DFT results

aqueous species Fe(C2H3N3)2(H2O)4³⁺, octahedral, sextet, ligand bound by 2 ring N, protonated at ring N ×2; ligand, in any protonation state: 1,2,4-triazole; B3LYP-D4/C-PCM with no outer waters; distance from the Fe center to the ligand's coordinated ring nitrogen: 2.090 angstrom; shortest Fe–Ow bond distance: 2.045 angstrom; longest Fe–water bond distance: 2.062 angstrom
aqueous species Fe(C3H4N2)(OH)(H2O)4²⁺, octahedral, sextet, ligand bound by 1 ring N, protonated at ring N; ligand, in any protonation state: pyrazole; B3LYP-D4/C-PCM with no outer waters; distance from the Fe center to the ligand's coordinated ring nitrogen: 2.068 angstrom; Fe–O distance to the hydroxido ligand: 1.834 angstrom; shortest Fe–Ow bond distance: 2.103 angstrom; longest Fe–water bond distance: 2.192 angstrom